Task: estimate the HSE result for S on O's site next to W on Hf's site in monoclinic HfO2 in P21/c (remark: some electrons of S_O–W_Hf(-3) may be the host's own; some electrons of W_Hf(-3) may be the host's own; a level of S_O–W_Hf may be missing).
Answer: association energy ((S$_{O}$-W$_{Hf}$)$^{3-}$ from S$_{O}^{0}$ + W$_{Hf}^{3-}$, positive = bound) 1.42 eV

Q: What does r²SCAN with HSE06 band edges give for an oxygen vacancy in schafarzikite-type MgSb$_{2}$O$_{4}$ (8h position, fractional coordinates 0.13, 0.4, 0) (remark: further charges may be stable)?
A: The trap level E$_{t}$ − E$_{v}$ (+/2+) is 1.90 eV, the trap depth E$_{c}$ − E$_{t}$ (+/2+) is 1.52 eV, the trap level E$_{t}$ − E$_{v}$ (0/+) is 1.90 eV and the trap depth E$_{c}$ − E$_{t}$ (0/+) is 1.52 eV.